Simulation summary

Task: estimate the HISS result for the (010) surface of InBiO4 (space group Cmmm) (10.6 Å film) (remark: doubtful: it includes the strain energy of another functional's geometry).
Answer: surface energy 0.7 J/m²

Task: estimate the r2SCAN meta-GGA result for the (100) surface of CaYAgS3 (space group P21/m) (14.6 Å film).
Answer: surface energy 0.9 J/m²

Q: What does PET-OMAD-S (machine-learned potential) give for the (100) surface of PdAu2In (space group I-4m2) (4.1 Å film)?
A: The surface energy is 1.2 J/m².

Q: What does HSEsol+SOC give for the (010) surface of TiIn2 (space group Cmmm) (13.1 Å film) (remark: doubtful: it includes the strain energy of another functional's geometry)?
A: The surface energy is 1.2 J/m².

Task: estimate the SOGGA result for the (111) surface of Ni2As (space group Fm-3m) (15.6 Å film).
Answer: surface energy 1.1 J/m²

Task: estimate the HISS result for the (101) surface of Na2PdH4 (space group I4/mmm) (12.3 Å film) (remark: doubtful: it includes the strain energy of another functional's geometry).
Answer: surface energy 0.2 J/m²

Task: estimate the HSE03 result for the (100) surface of TiV5 (space group Cmmm) (8.6 Å film) (remark: doubtful: it includes the strain energy of another functional's geometry).
Answer: surface energy 2.4 J/m²

Q: What does DFT (PBEsol) give for the (110) surface of Nb2CrMn (space group Fm-3m) (4.3 Å film)?
A: The surface energy is 2.7 J/m².

Q: What does PET-MAD-S 1.6 (machine-learned potential) give for the (10-10) surface of Ca3PtGa3Sn2 (space group P-62m) (12.5 Å film)?
A: The surface energy is 0.8 J/m².

Q: What does PET-OMAD-S (machine-learned potential) give for the (10-10) surface of dizirconium silicide (space group P-62m) (12.7 Å film)?
A: The surface energy is 1.9 J/m².

Task: estimate the MS0 result for the (10-10) surface of ScHfP2 (space group R-3m) (4.2 Å film) (remark: doubtful: it includes the strain energy of another functional's geometry).
Answer: surface energy 1.4 J/m²

Task: estimate the r2SCAN meta-GGA result for the (110) surface of MgScRhZn (space group F-43m) (9.0 Å film).
Answer: surface energy 1.3 J/m²